First-principles data

crystal	case	theory	remark	result
SiMe3(NMe2) adsorbed on fluorinated monoclinic HfO2(-111), with 18.3 F per nm²	associative (non-dissociative) adsorption at 0.76 nm⁻²	RPA+rSE@PBEsol//r2SCAN+rVV10	not checked against measurements; the surface is metastable, as it has a lower form; a bond of the surface opens	Ead (negative values indicate attraction to the surface) -1.04 eV
OH/H:4H-SiC(0001), with each top-layer Si bonded to a single H	associative (non-dissociative) adsorption at 1.02 nm⁻²	rev-vdW-DF2//r2SCAN+rVV10	not checked against measurements; a self-trapped state could be lower; the gap nearly closes, so it's sensitive to the cell and method; at best metastable, as a reacted form is lower in r2SCAN+rVV10	Ead (negative values indicate attraction to the surface) -0.66 eV
aniline adsorbed on β-Si3N4(0001) with 6.0 OH and 6.0 NH per nm²	associative (non-dissociative) adsorption at 0.67 nm⁻²	CCSD(T)-corrected RPA+rSE//r2SCAN+rVV10	not checked against measurements; the cluster correction is less sure than usual; the surface is metastable, as it has a lower form	Ead (negative values indicate attraction to the surface) -0.66 eV
NH3 on 1 ML H-capped Ge(110) (one H atop each top Ge)	associative (non-dissociative) adsorption at 0.74 nm⁻²	HSE06-D3//r2SCAN+rVV10	not checked against measurements	Ead (negative values indicate attraction to the surface) -0.17 eV
clean alpha-phase Al2O3(0001) substrate after CH3F adsorption	associative (non-dissociative) adsorption at 0.73 nm⁻²	rev-vdW-DF2//r2SCAN+rVV10	not checked against measurements	Ead (negative values indicate attraction to the surface) -0.91 eV
SiF2 on unpassivated, bare Ir(111)	associative (non-dissociative) adsorption at 0.98 nm⁻²	rev-vdW-DF2	the same calculation in r2SCAN+rVV10 missed its lab check	Ead (negative values indicate attraction to the surface) -3.06 eV
adsorbed SiF3I on the Si termination of C49-TiSi2(021) (indexed with a < c < b)	-	optB88-vdW//rev-vdW-DF2	the same calculation in rev-vdW-DF2 missed its lab check	adsorption energy, with more negative values meaning stronger binding -0.40 eV; formation energy referenced to gas-phase HF, SiH4, HI and H2 -5.00 eV
Si(100)-(2×1) with one F on each dimer atom and adsorbed Cl2	associative (non-dissociative) adsorption at 0.85 nm⁻²	rev-vdW-DF2//r2SCAN+rVV10	not checked against measurements; at best metastable, as a reacted form is lower in r2SCAN+rVV10	Ead (negative values indicate attraction to the surface) -0.17 eV
SiH2(NHtBu)2 adsorbed on bare Mo(110)	coverage 0.65 per nm², intact	vdW-DF2	the same calculation in r2SCAN+rVV10 missed its lab check; at best metastable, as a reacted form is lower in r2SCAN+rVV10	Ead (negative values indicate attraction to the surface) -1.93 eV
adsorbed HfCl4 on a bare β-Ga2O3 (010) surface	associative (non-dissociative) adsorption at 0.73 nm⁻²	RPA@PBEsol//r2SCAN+rVV10	not checked against measurements; the surface is metastable, as it has a lower form; at best metastable, as a reacted form is lower in r2SCAN+rVV10; a bond of the surface opens	Ead (negative values indicate attraction to the surface) -3.59 eV
HfCp2Me2 adsorbed on bare α-MoO3(010)	associative (non-dissociative) adsorption at 0.77 nm⁻²	HSE06-D3//r2SCAN+rVV10	not checked against measurements; the program warned about an electronic state; partly dissociated, with a bond stretched by over 18%; the gap nearly closes, so it's sensitive to the cell and method; at best metastable, as a reacted form is lower in r2SCAN+rVV10	Ead (negative values indicate attraction to the surface) -1.58 eV
CH3CHCH2 on Si-terminated NiSi2(111)	-	rev-vdW-DF2	this method missed its lab check	adsorption energy, with more negative values meaning stronger binding -1.07 eV; ΔEf [CH4(g)/H2(g) reference] 1.76 eV
CH3Cl on the Si-terminated PtSi(011) surface (axes b < a < c)	-	optB88-vdW//rev-vdW-DF2	the same calculation in rev-vdW-DF2 missed its lab check	adsorption energy, with more negative values meaning stronger binding -0.36 eV; ΔEf (vs. CH4(g), HCl(g), H2(g)) 0.46 eV
HCl adsorbed on hydroxylated hexagonal La2O3(0001), with 10.0 OH per nm²	coverage 0.83 per nm², intact	RPA+rSE@PBEsol//r2SCAN+rVV10	not checked against measurements; probably bound too strongly, as single excitations are large; one of several forms of this termination; the surface is metastable, as it has a lower form; at best metastable, as a reacted form is lower in r2SCAN+rVV10	Ead (negative values indicate attraction to the surface) -0.19 eV
SbMe3 adsorbed on α-cristobalite SiO2(101) with 4.9 single silanols per nm²	associative (non-dissociative) adsorption at 0.61 nm⁻²	HSE06-D3//r2SCAN+rVV10	the same calculation in r2SCAN+rVV10 missed its lab check	Ead (negative values indicate attraction to the surface) -0.62 eV
atomic F adsorbed on hydroxylated bixbyite In2O3(111), with 3.4 bridging OH per nm²	at an adsorbate coverage of 0.56 per square nanometre	HSE06-D3//r2SCAN+rVV10	not checked against measurements; the program warned about an electronic state; the gap nearly closes, so it's sensitive to the cell and method	Ead (negative values indicate attraction to the surface) -1.56 eV; adsorption energy relative to ½ F2 -0.79 eV
adsorbed SiH3Cl on the Ru/Si-terminated (110) surface of CsCl-type RuSi	-	rev-vdW-DF2	this method missed its lab check; some starts fell apart, so it may be short-lived	adsorption energy, with more negative values meaning stronger binding -1.68 eV; ΔEf (vs. SiH4(g), HCl(g), H2(g)) -2.44 eV
HCOOH on Ru(0001) in the presence of preadsorbed EtCp (1.3 ligands/nm²)	1.59 nm² of surface per periodic cell	RPBE//rev-vdW-DF2	the same calculation in rev-vdW-DF2 missed its lab check on clean surfaces	adsorption energy, with more negative values meaning stronger binding -0.01 eV
SiH2Cl2 on Si-terminated RhSi(011) in the MnP structure, indexed with b < a < c	-	r2SCAN+rVV10//rev-vdW-DF2	the same calculation in rev-vdW-DF2 missed its lab check; some starts fell apart, so it may be short-lived	adsorption energy, with more negative values meaning stronger binding -0.53 eV; ΔEf (vs. HCl(g), SiH4(g), H2(g)) -2.19 eV
HI adsorbed on the Si-terminated (10-11) surface of hexagonal MoSi2	-	rev-vdW-DF2	this method missed its lab check; some starts fell apart, so it may be short-lived	adsorption energy, with more negative values meaning stronger binding -0.32 eV
HF adsorbed at the bare (-111) face of monoclinic ZrO2	associative (non-dissociative) adsorption at 0.75 nm⁻²	rev-vdW-DF2//r2SCAN+rVV10	not checked against measurements; at best metastable, as a reacted form is lower in r2SCAN+rVV10	Ead (negative values indicate attraction to the surface) -0.31 eV
SF6/bixbyite-Y2O3(111) (clean surface)	associative (non-dissociative) adsorption at 0.52 nm⁻²	ωB97M-V//r2SCAN+rVV10	not checked against measurements; at best metastable, as a reacted form is lower in r2SCAN+rVV10	Ead (negative values indicate attraction to the surface) -0.46 eV
SiH2Cl2 on Cu(111)	-	optB88-vdW//rev-vdW-DF2	the same calculation in rev-vdW-DF2 missed its lab check	adsorption energy, with more negative values meaning stronger binding -0.36 eV; ΔEf (vs. HCl(g), SiH4(g), H2(g)) -2.00 eV
Al(CH3CH(CH2)CH3)2Cl* on RhAl(110) with mixed Al/Rh termination	-	r2SCAN+rVV10//rev-vdW-DF2	the same calculation in rev-vdW-DF2 missed its lab check; an adsorbate has partly split	adsorption energy, with more negative values meaning stronger binding -2.42 eV; formation energy w.r.t. Al(s) + CH4(g) + HCl(g) + H2(g) 2.20 eV
AlMe3 adsorbed on bare wurtzite ZnO(10-10)	associative (non-dissociative) adsorption at 0.75 nm⁻²	r2SCAN+rVV10	not checked against measurements; counts from the monomer, though the vapour can be largely dimers; at best metastable, as a reacted form is lower in r2SCAN+rVV10	Ead (negative values indicate attraction to the surface) -2.49 eV
NH3 adsorbed on GaN(0001) with 3/4 ML Cl (three Cl per four top Ga atoms)	associative (non-dissociative) adsorption at 0.95 nm⁻²	rev-vdW-DF2//r2SCAN+rVV10	not checked against measurements; distant slab atoms move, so it may depend on the cell's size; the slab has an unscreened polarization field; at best metastable, as a reacted form is lower in r2SCAN+rVV10	Ead (negative values indicate attraction to the surface) -1.17 eV
Al(C2H5)3 on Al-terminated RuAl(100)	-	RPBE//rev-vdW-DF2	the same calculation in rev-vdW-DF2 missed its lab check	adsorption energy, with more negative values meaning stronger binding -0.30 eV; formation energy w.r.t. Al(s) + CH4(g) + H2(g) 4.66 eV
MoO2Cl2 adsorbed on the clean anatase TiO2(101) surface	associative (non-dissociative) adsorption at 0.86 nm⁻²	ωB97M-V//r2SCAN+rVV10	not checked against measurements; partly dissociated, with a bond stretched by over 18%	Ead (negative values indicate attraction to the surface) -1.61 eV
AlCl3 adsorbed on OH-terminated amorphous InGaZnO4 (6.9 OH nm⁻²)	associative (non-dissociative) adsorption at 0.86 nm⁻²	RPA@PBEsol//r2SCAN+rVV10	not checked against measurements; one small patch, and a learned potential made the glass; counts from the monomer, though the vapour can be largely dimers; the surface is metastable, as it has a lower form; a bond of the surface opens	Ead (negative values indicate attraction to the surface) -2.57 eV
O3 on unpassivated, bare Pt(111)	associative (non-dissociative) adsorption at 0.94 nm⁻²	r2SCAN+rVV10	this method missed its lab check; at best metastable, as a reacted form is lower in r2SCAN+rVV10	Ead (negative values indicate attraction to the surface) -2.21 eV
trimethyl(pyrrolidino)silane adsorbed on TiN(111), with a full layer of O in the places of the next N, and H on one O in three	coverage 1.08 per nm², intact	rev-vdW-DF2	not checked against measurements; an idealized termination; at best metastable, as a reacted form is lower in r2SCAN+rVV10	Ead (negative values indicate attraction to the surface) -0.64 eV
adsorbed SiCl4 on the Si0.5Ge0.5(100)-2×1 surface with singly H-terminated dimers (one H per dimer atom)	associative (non-dissociative) adsorption at 0.82 nm⁻²	RPA@PBEsol//r2SCAN+rVV10	not checked against measurements; one random arrangement of the alloy	Ead (negative values indicate attraction to the surface) -0.28 eV